DFT results

HSE06 predicts that Co substituting for Ru (site 1 of 2) in β-RuP4 [P-1] (1 in 6) has a theoretical HOMO-LUMO energy gap ΔE_HL of 1.162 eV, a total spin moment per cell of 1 Bohr magnetons and a maximum site-projected spin moment of 0.904 Bohr magnetons.

PBE+D3(BJ) gives H_i^× in PtSSe [P3m1] (simulation box of 24 atoms) a theoretical HOMO-LUMO energy gap ΔE_HL of 0.000 eV.

HSE06 predicts that Bi substituting for Sn (site 2 of 2) in TiSn2S3Se3 [P3m1] (1 in 8) (remark: doubtful: the step to a band edge, which was taken from another method's bands, may not hold here) has a theoretical HOMO-LUMO energy gap ΔE_HL of 0.000 eV.

r2SCAN+rVV10 gives ordered MoS0.25Se0.25Te1.5 [P3m1] a theoretical HOMO-LUMO energy gap ΔE_HL of 0.143 eV.

B3LYP gives Pd_Li in ferroelectric LiTaO3 [R3c] (substituted fraction x = 1/8) a theoretical HOMO-LUMO energy gap ΔE_HL of 0.000 eV, a total spin moment per cell of 1 Bohr magnetons and a maximum site-projected spin moment of 0.784 Bohr magnetons.

PBEsol+D3 predicts that In_Sb^× (site 3 of 4) in Al2InGa3Sb6 [Cm] (simulation box of 36 atoms) has a theoretical HOMO-LUMO energy gap ΔE_HL of 0.000 eV.

PBE+D3(BJ) predicts that In3GaTeSe3 [P3m1] has a theoretical HOMO-LUMO energy gap ΔE_HL of 0.053 eV.

PBE0 predicts that PbSnSe2 [R-3m] (remark: doubtful: the step to a band edge, which was taken from another method's bands, may not hold here) has a theoretical HOMO-LUMO energy gap ΔE_HL of 0.114 eV.

rVV10 gives Bi_Mo in ordered W0.5Mo0.5S0.5Te1.5 [P3m1] (substituted fraction x = 1/4) a theoretical HOMO-LUMO energy gap ΔE_HL of 0.000 eV.

PBE+D3(BJ) predicts that HfSSe [P3m1] has a theoretical HOMO-LUMO energy gap ΔE_HL of 0.176 eV.

LDA predicts that V_Na^× in Na2FeCoF6 [C2/m] (simulation box of 30 atoms) has a theoretical HOMO-LUMO energy gap ΔE_HL of 0.000 eV.

GGA-PBEsol gives Cu_i^× in Si [P-3m1] (simulation box of 36 atoms) a theoretical HOMO-LUMO energy gap ΔE_HL of 0.000 eV.

PBE+D3(BJ) predicts that V_Ge^× in HfGeTe4 [Cmc21] (simulation box of 36 atoms) (remark: doubtful: the moment doesn't fit the electron count, so bands are partly filled on this k-mesh) has a theoretical HOMO-LUMO energy gap ΔE_HL of 0.000 eV.

PBE0 predicts that V_As^× (site 3 of 3) in ordered In0.4Al0.6As [C2] (simulation box of 40 atoms) has a theoretical HOMO-LUMO energy gap ΔE_HL of 1.374 eV.

PBE0 gives N_O (next to 1 W) in tetragonal WO3 [P4/ncc] (4.17% N substitution) a theoretical HOMO-LUMO energy gap ΔE_HL of 0.000 eV, a total spin moment per cell of 1 Bohr magnetons and a maximum site-projected spin moment of 0.504 Bohr magnetons.

GGA-PBE gives NbP [I41md] (remark: doubtful) a theoretical HOMO-LUMO energy gap ΔE_HL of 0.058 eV.